Computed values

Crystal, System, Functional, Average bond length for the stretching mode [Å], Cartesian force constant of the bonded pair projected onto the bond axis [eV/Å²], H···O hydrogen-bond length [Å]
(101) surface of α-cristobalite SiO2 with 4.9 Q³ silanols/nm², "band of the O-H stretch of hydrogen-bonded OH bonded to Hf and Si (one mode per cell) at the reacting site before the step O-HfCl3* + Me2NNH2 → O-HfCl2(NHNMe2)* + HCl (earlier: HfCl4 binds at O-H and loses Cl as HCl), cell area 1.6 nm²", r²SCAN+rVV10, 0.978, 42.9, 2.15